Simulation summary

r2SCAN meta-GGA predicts that V-phase Ni₄Ti₄Si₇ has an average QTAIM charge of Ti of 1.30 e, an average QTAIM charge of Ni of -0.69 e and an average QTAIM charge of Si of -0.35 e. r2SCAN meta-GGA predicts that Al₃PtSc₄ (#123) has an average QTAIM charge of Sc of 1.40 e, an average QTAIM charge of Pt of -2.07 e and an average QTAIM charge of Al of -1.18 e. r2SCAN meta-GGA gives SrAl₄O₇ (strontium dialuminate) (#15) an average QTAIM charge of Sr of 1.67 e, an average QTAIM charge of Al of 2.57 e and an average QTAIM charge of O of -1.70 e. r2SCAN meta-GGA gives SnIn₃Pd₄Ba₂ (#115) an average QTAIM charge of Ba of 1.29 e, an average QTAIM charge of Pd of -0.87 e, an average QTAIM charge of In of 0.28 e and an average QTAIM charge of Sn of 0.09 e. r2SCAN meta-GGA predicts that Na3Si3N5 (P-1) has an average QTAIM charge of Na of 0.85 e, an average QTAIM charge of Si of 3.14 e and an average QTAIM charge of N of -2.39 e. r2SCAN meta-GGA gives Al₈Ni₄Ca (#139) an average QTAIM charge of Ca of 1.27 e, an average QTAIM charge of Ni of -2.14 e and an average QTAIM charge of Al of 0.91 e. r2SCAN meta-GGA gives La12Zn5Sn (Immm) an average QTAIM charge of La of 0.73 e, an average QTAIM charge of Zn of -1.36 e and an average QTAIM charge of Sn of -1.97 e. r2SCAN+rVV10 predicts that Na₂FrSbS₄ (#121) has an average QTAIM charge of Fr of 0.81 e, an average QTAIM charge of Na of 0.86 e, an average QTAIM charge of Sb of 1.69 e and an average QTAIM charge of S of -1.06 e. r2SCAN meta-GGA gives Ir₂NbTi₃ (#65) an average QTAIM charge of Ti of 1.32 e, an average QTAIM charge of Nb of -0.27 e and an average QTAIM charge of Ir of -1.85 e. r2SCAN meta-GGA predicts that Ga₂Zn₅Mg₃ (#15) has an average QTAIM charge of Mg of 1.47 e, an average QTAIM charge of Zn of -0.71 e and an average QTAIM charge of Ga of -0.42 e. r2SCAN meta-GGA gives Ti3NbN (Pm-3m) an average QTAIM charge of Ti of 1.05 e, an average QTAIM charge of Nb of -1.19 e and an average QTAIM charge of N of -1.97 e. r2SCAN+U predicts that Os₂NiKO₈ (#12) has an average QTAIM charge of K of 0.88 e, an average QTAIM charge of Ni of 1.41 e, an average QTAIM charge of Os of 2.52 e and an average QTAIM charge of O of -0.92 e. r2SCAN meta-GGA predicts that VSrTeO₆ (#163) has an average QTAIM charge of Sr of 1.72 e, an average QTAIM charge of V of 2.21 e, an average QTAIM charge of Te of 3.40 e and an average QTAIM charge of O of -1.22 e. r2SCAN meta-GGA predicts that PtNiLa₂ (#11) has an average QTAIM charge of La of 1.34 e, an average QTAIM charge of Ni of -1.01 e and an average QTAIM charge of Pt of -1.67 e. r2SCAN+rVV10 predicts that InCs₄Cl₅ (#79) has an average QTAIM charge of Cs of 0.85 e, an average QTAIM charge of In of 0.72 e and an average QTAIM charge of Cl of -0.83 e. r2SCAN meta-GGA predicts that Au₃Pt₂La (#191) has an average QTAIM charge of La of 1.78 e, an average QTAIM charge of Pt of -0.49 e and an average QTAIM charge of Au of -0.27 e. r2SCAN meta-GGA predicts that ZnCuBaSi₂ (#119) has an average QTAIM charge of Ba of 1.19 e, an average QTAIM charge of Cu of -0.16 e, an average QTAIM charge of Zn of 0.11 e and an average QTAIM charge of Si of -0.57 e. r2SCAN+U+rVV10 predicts that Ni₂GeB₂O₆ (#148) has an average QTAIM charge of Ni of 1.34 e, an average QTAIM charge of Ge of 1.41 e, an average QTAIM charge of B of 2.40 e and an average QTAIM charge of O of -1.48 e. r2SCAN+rVV10 predicts that C₁₆H₂₂STi (#2) has an average QTAIM charge of Ti of 1.85 e, an average QTAIM charge of C of -0.14 e, an average QTAIM charge of H of 0.04 e and an average QTAIM charge of S of -0.47 e. r2SCAN meta-GGA gives Mg₂Sc (#12) an average QTAIM charge of Mg of -0.05 e. r2SCAN+rVV10 gives LiSn2SbTe4 (P2/m) an average QTAIM charge of Li of 0.90 e, an average QTAIM charge of Sn of 0.71 e, an average QTAIM charge of Sb of 0.56 e and an average QTAIM charge of Te of -0.72 e. r2SCAN+rVV10 gives K3AgSe4 (Immm) an average QTAIM charge of K of 0.81 e, an average QTAIM charge of Ag of 0.27 e and an average QTAIM charge of Se of -0.67 e. r2SCAN meta-GGA gives RhHfSi₂ (#62) an average QTAIM charge of Hf of 1.59 e, an average QTAIM charge of Rh of -1.24 e and an average QTAIM charge of Si of -0.18 e. r2SCAN meta-GGA predicts that Ca2IrSi2 (C2/m) has an average QTAIM charge of Ca of 1.34 e, an average QTAIM charge of Ir of -1.85 e and an average QTAIM charge of Si of -0.42 e. r2SCAN meta-GGA gives Ga₂Ir₄NiFe (#123) an average QTAIM charge of Fe of 0.90 e, an average QTAIM charge of Ni of 0.40 e, an average QTAIM charge of Ir of -0.74 e and an average QTAIM charge of Ga of 0.84 e. r2SCAN meta-GGA gives CsH3As4O12 (P1) an average QTAIM charge of Cs of 0.93 e, an average QTAIM charge of H of 0.65 e, an average QTAIM charge of As of 2.87 e and an average QTAIM charge of O of -1.20 e. r2SCAN meta-GGA predicts that Zn₃IrSr (#12) has an average QTAIM charge of Sr of 1.37 e, an average QTAIM charge of Ir of -1.48 e and an average QTAIM charge of Zn of 0.04 e. r2SCAN meta-GGA predicts that Ir₂RhNi₂ (#12) has an average QTAIM charge of Ni of 0.24 e, an average QTAIM charge of Rh of -0.01 e and an average QTAIM charge of Ir of -0.23 e. r2SCAN meta-GGA gives Ni₄Ca₂GeSi₃ (#115) an average QTAIM charge of Ca of 1.38 e, an average QTAIM charge of Ni of -0.62 e, an average QTAIM charge of Ge of -0.14 e and an average QTAIM charge of Si of -0.04 e. r2SCAN meta-GGA predicts that Zn₄Pd₂Ba₃ (#12) has an average QTAIM charge of Ba of 1.14 e, an average QTAIM charge of Pd of -1.04 e and an average QTAIM charge of Zn of -0.34 e. r2SCAN+rVV10 gives In₈As₇P (#216) an average QTAIM charge of In of 0.85 e, an average QTAIM charge of As of -0.84 e and an average QTAIM charge of P of -0.95 e. r2SCAN meta-GGA predicts that KSn₂As₃O₁₂ (#167) has an average QTAIM charge of K of 0.90 e, an average QTAIM charge of Sn of 2.75 e, an average QTAIM charge of As of 2.92 e and an average QTAIM charge of O of -1.26 e.